{"formula": "AgAlSi2As4", "sg": "I-4, #82", "case": "carriers: holes", "xc": "PBEsol, with HSE06's band energies", "ρ_acoustic/ρ_total for holes, to the nearest 5% [%]": 20, "valence-band DOS mass m*_DOS based on HSE06 band energies [mₑ]": 0.83}
{"formula": "Cu2AuTaTe4", "sg": "P-42m, #111", "case": "carriers: holes", "xc": "PBEsol, with HSE06's band energies", "ρ_acoustic/ρ_total for holes, to the nearest 5% [%]": 15, "valence-band DOS mass m*_DOS based on HSE06 band energies [mₑ]": 0.35}
{"formula": "hexagonal antiperovskite Ba3BiN", "case": "carriers: holes", "xc": "PBEsol, with HSE06's band energies", "ρ_acoustic/ρ_total for holes, to the nearest 5% [%]": 0.00, "valence-band DOS mass m*_DOS based on HSE06 band energies [mₑ]": 0.37}
{"formula": "MoS2", "sg": "P63/mmc, #194", "case": "carriers: holes", "xc": "PBEsol, with HSE06's band energies", "ρ_acoustic/ρ_total for holes, to the nearest 5% [%]": 70, "valence-band DOS mass m*_DOS based on HSE06 band energies [mₑ]": 0.63}
{"formula": "CoAu2AlO4", "sg": "P-3m1, #164", "case": "carriers: holes", "xc": "PBEsol, with HSE06's band energies", "ρ_acoustic/ρ_total for holes, to the nearest 5% [%]": 5, "valence-band DOS mass m*_DOS based on HSE06 band energies [mₑ]": 2.13}
{"formula": "ordered Mg0.75Cd0.25Te", "sg": "P-43m, #215", "xc": "PBEsol, with HSE06's band energies", "ρ_acoustic/ρ_total for holes, to the nearest 5% [%]": 15, "hole momentum relaxation time [fs]": 19, "mobility of holes along the most favourable axis, computed using full matrix elements [cm2/V·s]": 41, "absolute value of the Seebeck coefficient S at p = 10¹⁸ cm⁻³ (p-type, same model) [uV/K]": 490, "valence-band DOS mass m*_DOS based on HSE06 band energies [mₑ]": 1.27, "product of the hole mobility and the 3/2 power of the relative DOS effective mass [cm2/V·s]": 58}
{"formula": "ZrI2", "sg": "P63/mmc, #194", "case": "carriers: holes", "xc": "PBEsol, with HSE06's band energies", "ρ_acoustic/ρ_total for holes, to the nearest 5% [%]": 20, "valence-band DOS mass m*_DOS based on HSE06 band energies [mₑ]": 0.74}